Calculated properties

PtPd (I41/amd) was studied in PET-MAD-S 1.6 (machine-learned potential), where its E − E(CuPt-type) equals 19.94 meV/atom.

PtAu (Pmmn) was studied in MACE-MPA-0 (machine-learned potential), where its E − E(CuPt-type) equals 15.32 meV/atom.